compound & symmetry & functional & splitting of the top two valence bands [eV] \\
\hline
silicon carbide (SiC) & No. 136 & r²SCAN & 0.00 \\
ScBaSe$_2$F & No. 123 & r²SCAN & 1.29 \\
Ba3Mg2Cu2P4 & P-3m1 & r²SCAN & 0.00 \\
germanium dioxide (GeO$_2$) & No. 12 & r²SCAN & 0.10 \\